With r²SCAN+rVV10 with HSE06 band edges, we obtain for Fm-3m CaF2(110) on top of Cmc21 Ge2ON2(110) a valence band offset (CaF2 relative to Ge2ON2) of -2.90 eV and a conduction band offset (CaF2 relative to Ge2ON2) of 2.13 eV. With r²SCAN+rVV10 with HSE06 band edges, we obtain for R-3 BaSnF6(11-20) on top of R-3m LaCuO2(01-12) a valence band offset (BaSnF6 relative to LaCuO2) of -5.46 eV and a conduction band offset (BaSnF6 relative to LaCuO2) of -1.52 eV. Calculations on F-43m CdSe(110) on top of Imma MgB7(001), fit 2 with r²SCAN+rVV10 with HSE06 band edges yield a valence band offset (CdSe relative to MgB7) of 0.229 eV and a conduction band offset (CdSe relative to MgB7) of -0.534 eV. Calculations on Fm-3m Xe(111) on top of Pc Ag2ZnSiS4(010) with r²SCAN+rVV10 with HSE06 band edges yield a valence band offset (Xe relative to Ag2ZnSiS4) of -1.46 eV and a conduction band offset (Xe relative to Ag2ZnSiS4) of 2.53 eV. With r²SCAN+rVV10 with HSE06 band edges, we obtain for P-3m1 CaI2(0001) on P63/mmc InSe(0001) a valence band offset (CaI2 relative to InSe) of -1.33 eV and a conduction band offset (CaI2 relative to InSe) of 1.82 eV. With r²SCAN+rVV10 with HSE06 band edges, we obtain for Fm-3m PbF2(111) on Pnma SnSe(100) a valence band offset (PbF2 relative to SnSe) of -3.02 eV and a conduction band offset (PbF2 relative to SnSe) of 1.42 eV. Calculations on P4/nmm NdOCl(001) on top of P4/nmm BaHfN2(001) with r²SCAN+rVV10 with HSE06 band edges (remark: 4f levels left out) yield a valence band offset (NdOCl relative to BaHfN2) of -4.78 eV and a conduction band offset (NdOCl relative to BaHfN2) of -0.979 eV. With r²SCAN+rVV10 with HSE06 band edges, we obtain for P63mc GaN(10-10) on top of P-3m1 MgAl2C2(10-11) a valence band offset (GaN relative to MgAl2C2) of -1.80 eV and a conduction band offset (GaN relative to MgAl2C2) of -1.13 eV. Calculations on Fm-3m SrF2(110) on top of I41/a BaWO4(001) with r²SCAN+rVV10 with HSE06 band edges yield a valence band offset (SrF2 relative to BaWO4) of -1.59 eV and a conduction band offset (SrF2 relative to BaWO4) of 1.27 eV. With r²SCAN+rVV10 with HSE06 band edges, we obtain for Fm-3m CaTe(100) on top of F-43m SiC(110) a valence band offset (CaTe relative to SiC) of 0.631 eV and a conduction band offset (CaTe relative to SiC) of 0.431 eV. With r²SCAN+rVV10 with HSE06 band edges, we obtain for Fm-3m KF(100) on top of Fm-3m PbTe(100) a valence band offset (KF relative to PbTe) of -4.28 eV and a conduction band offset (KF relative to PbTe) of 3.73 eV. With r²SCAN+rVV10 with HSE06 band edges, we obtain for Fm-3m PbTe(100) on top of Pmc21 ScAlN2(010) [wurtzite (10-10)] a valence band offset (PbTe relative to ScAlN2) of 1.10 eV and a conduction band offset (PbTe relative to ScAlN2) of -2.72 eV. With r²SCAN+rVV10 with HSE06 band edges, we obtain for P2/c InTaO4(110) on top of F-43m CdS(110) a valence band offset (InTaO4 relative to CdS) of -1.77 eV and a conduction band offset (InTaO4 relative to CdS) of 1.48 eV. With r²SCAN+rVV10 with HSE06 band edges, we obtain for I41/amd BaCu2O2(001) on F-43m GaP(110) a valence band offset (BaCu2O2 relative to GaP) of 0.0960 eV and a conduction band offset (BaCu2O2 relative to GaP) of 0.468 eV. Calculations on F-43m GaP(110) on top of P21/c Ba2TiO4(10-1) with r²SCAN+rVV10 with HSE06 band edges yield a valence band offset (GaP relative to Ba2TiO4) of 2.30 eV and a conduction band offset (GaP relative to Ba2TiO4) of -1.25 eV. With r²SCAN+rVV10 with HSE06 band edges, we obtain for Pnma Mg2SiO4(101) on top of Fd-3m Ge(100) a valence band offset (Mg2SiO4 relative to Ge) of -3.38 eV and a conduction band offset (Mg2SiO4 relative to Ge) of 2.73 eV. Calculations on P-3m1 MgCl2(0001) on top of F-43m BeTe(110) with r²SCAN+rVV10 with HSE06 band edges yield a valence band offset (MgCl2 relative to BeTe) of -3.53 eV and a conduction band offset (MgCl2 relative to BeTe) of 1.09 eV. With r²SCAN+rVV10 with HSE06 band edges, we obtain for P42/nmc ZrO2(101) on top of P42/nmc HfO2(101) a valence band offset (ZrO2 relative to HfO2) of -0.0891 eV and a conduction band offset (ZrO2 relative to HfO2) of -0.701 eV. With r²SCAN+rVV10 with HSE06 band edges, we obtain for P21212 As2SO6(001) on top of Ibam SiS2(100) a valence band offset (As2SO6 relative to SiS2) of -0.906 eV and a conduction band offset (As2SO6 relative to SiS2) of 0.937 eV. With r²SCAN+rVV10 with HSE06 band edges, we obtain for P21/c LaTaO4(100) on top of F-43m CdTe(110) a valence band offset (LaTaO4 relative to CdTe) of -2.57 eV and a conduction band offset (LaTaO4 relative to CdTe) of 1.14 eV. Calculations on Fm-3m CaS(100) on P63/mmc InGaO3(0001) with r²SCAN+rVV10 with HSE06 band edges yield a valence band offset (CaS relative to InGaO3) of 1.89 eV and a conduction band offset (CaS relative to InGaO3) of 1.98 eV. With r²SCAN+rVV10 with HSE06 band edges, we obtain for Fm-3m CaF2(111) on C2/c LuNbO4(010) a valence band offset (CaF2 relative to LuNbO4) of -1.94 eV and a conduction band offset (CaF2 relative to LuNbO4) of 2.35 eV. Calculations on Fm-3m KF(100) on top of P-421m BaTe3(001) with r²SCAN+rVV10 with HSE06 band edges yield a valence band offset (KF relative to BaTe3) of -1.81 eV and a conduction band offset (KF relative to BaTe3) of 5.21 eV. Calculations on I-42d SiO2(001) on top of Pmc21 ScAlN2(010) [wurtzite (10-10)] with r²SCAN+rVV10 with HSE06 band edges yield a valence band offset (SiO2 relative to ScAlN2) of -3.14 eV and a conduction band offset (SiO2 relative to ScAlN2) of 0.478 eV.